Crystal & Space group & Method & Closest Mn–Te contact distance [Å] & Closest Y–Te contact distance [Å] & Closest Ba–Te contact distance [Å] \\
\hline
monoclinic BaYMnTe4 & P21/m & r²SCAN+rVV10 & 2.61 & 3.11 & 3.40 \\